r2SCAN+rVV10 run on CdCsSe3Y (Cmcm) finished: net spin moment = 0.0 Bohr magnetons per atom